Crystal  Symmetry  Case  Theory  Calculated bandgap [eV]  lab value
RuCoNi2(10-10) slab  R-3m  t_film = 6.6 Å  r2SCAN  0.00  -
ZrTiN(001) slab  C2/m  t_film = 9.9 Å  HSE06  0.00  -
GaAl4PAs4(010) slab  Imm2  t_film = 10.0 Å  TASK  1.68  -
copper diselenide(10-10) slab  P6_3/mmc  t_film = 9.8 Å  SCAN+rVV10  0.00  bulk CuSe2 (phase not stated): band gap 0 eV (a metal, no gap)
B1 scandium nitride  -  -  M06-SX  1.16  band gap 0.9 eV
BaCo2F6(11-20) slab  P-31m  t_film = 10.6 Å  HSE06  4.92  -
SrSc4Ni5(110) slab  P4/mmm  t_film = 4.5 Å  HSE06  0.00  -
CaCuSn  P-62m  -  vdW-DF3-opt2  0.00  -
AgIn2AsSe2(100) slab  I-4m2  t_film = 4.3 Å  HSE06  1.13  -
OsRuP4(110) slab  P2/m  t_film = 12.6 Å  HSEsol+SOC  0.00  -
pyrite-type lithium superoxide  -  -  HISS  0.00  -
Ta2Pd4Hg3  C2/m  -  vdW-DF  0.00  -
Au2Cu  -  (001)-oriented film, ~11 Å thick, outermost Au replaced by Pd  r2SCAN  0.00  -
Sc5GaN6  C2/m  (010) surface, 14.1 Å film  LDA  0.46  -
CaSn2Se3  C2/m  -  HISS  0.92  -
Pt3CuAl2(110) slab  P4/mmm  t_film = 4.0 Å  HSE12s+SOC  0.00  -
Cd4HgS4Te  Cm  -  HISS  1.30  -
CdZnSn2As4  I-4  -  revPBE0  1.01  -
Pd5Au2Sb  I4/mmm  -  r2SCAN  0.00  -
Pt2CuAl  I4/mmm  -  HSE06  0.00  -
Ti5Ru6Sb(001) slab  Immm  t_film = 13.0 Å  r²SCAN+SOC  0.00  -
ThCr2Si2-type RbCo2Se2(101) slab  -  t_film = 11.0 Å  r²SCAN+rVV10  0.00  -
MgCoZn12  C2/m  -  r2SCAN  0.00  -
ZrPd2In  -  (110) film, about 9 Å thick  r2SCAN  0.00  -
Ba3Al2GeSi  Imm2  (100) surface, 10.7 Å film  HSE06  0.00  -
Co2WSi2  I4/mmm  -  HSE12s  0.00  -
Ti2NbSb  -  (110)-oriented film, thickness t ≈ 10 Å (ordered-cell indices), P substitution at the outermost Sb sites  HSE06  0.00  -
Ca2HfO4(100) slab  Pbam  t_film = 8.5 Å  HSE06  3.39  -
MnAu2Sn6(100) slab  Immm  t_film = 9.0 Å  HSE06  0.00  -
CoAlCl6  C2  freestanding sheet, number of layers: 3  r²SCAN+rVV10  1.95  -
Ca4H3F5  P-43m  -  r²SCAN0  7.38  -
Al2GeTe(110) slab  I-42d  t_film = 6.3 Å  HSE06  0.44  -